{"compound": "Cd2ZnTe3", "space_group": "I-4m2", "method": "HSE06@PBE", "theoretical band gap E_g [eV]": 1.6}
{"compound": "Ga4PAsSb2", "space_group": "Cm", "system": "+1.6% biaxial strain in the (001) plane, other dimensions held", "method": "PW91", "theoretical band gap E_g [eV]": 0.0}